Simulation summary

| crystal | symmetry | measured | theory | remark | net magnetic moment [μB per atom] |
|---|---|---|---|---|---|
| hcp Ho | P6₃/mmc | saturation moment per atom = 10.34 μB (magnetization) | B3LYP | 4f moments left out | 0.62 |
| Cu₂MnTi₃(PO₄)₆ | P1 | - | r²SCAN+U | - | 0.03 |
| Ba₈As₃P₂ | P2/m | - | r²SCAN+rVV10 | - | 0.00 |
| InW₂O₂F₆ | Cm | - | r²SCAN+U | - | 0.27 |
| Sr₂Al | C2/m | - | r²SCAN | - | 0.00 |
| K₂CuNiF₆ | P4/mbm | - | r²SCAN+U | - | 0.00 |
| Ni₃Mn₂V(PO₄)₆ | P1 | - | r²SCAN+U | - | 0.36 |
| Cs₂LiNpCl₆ | Fm3̄m | - | r²SCAN+rVV10 | - | 0.40 |
| Cd2Re2O7 | Fd-3m | - | rev-vdW-DF2 | - | 0.00 |
| LiFe2Br8 | P-1 | - | r²SCAN+U+rVV10 | - | 0.00 |
| Y8PtAg2 | C2/m | - | r²SCAN | - | 0.00 |
| K₆AgF₁₂ | R3̄ | - | r²SCAN | - | 0.05 |
| Ba₄AgIn₂ | I4/mmm | - | r²SCAN | - | 0.00 |
| La₆IrBr₁₀ | P1̄ | - | r²SCAN+rVV10 | - | 0.00 |
| spinel ZnFe2O4 | Fd-3m | - | B3LYP | in its own antiferromagnetic order | 0.00 |
| BaY₂O₂ | I4/mmm | - | r²SCAN+rVV10 | - | 0.00 |
| Y₈PdAu₂ | C2/m | - | r²SCAN | - | 0.00 |
| B2 LaMg | - | - | r²SCAN | - | 0.00 |
| Fr2YbAgF6 | Fm-3m | - | r²SCAN | - | 0.10 |
| CaBiF₆ | R3̄ | - | r²SCAN | - | 0.00 |
| LaO | P6₃/m | - | r²SCAN+rVV10 | - | 0.00 |
| CsUS₂ | P6₃/mmc | - | r²SCAN+rVV10 | - | 0.75 |
| TiNb₂Te₂Se₄ | Cm | - | r²SCAN+rVV10 | - | 0.19 |
| Th3SnN3 | C2/m | - | r²SCAN | - | 0.00 |
| Ca₄AgGa | C2/c | - | r²SCAN | - | 0.00 |
| RbEuTiO₄ | P4/nmm | - | r²SCAN | - | 0.86 |
| La₄AsS₂ | Cmcm | - | r²SCAN+rVV10 | - | 0.00 |
| Na2MgPaSe4 | P2/m | - | r²SCAN+rVV10 | - | 0.00 |
| K₂PaSnS₄ | P2/m | - | r²SCAN+rVV10 | - | 0.00 |
| RbCe₂Se₆ | Immm | - | r²SCAN+rVV10 | - | 0.11 |
| Y₆BiO₁₂ | R3̄ | - | r²SCAN | - | 0.00 |
| Ti₁₂NiIn₃ | P4/mmm | - | r²SCAN | - | 1.04 |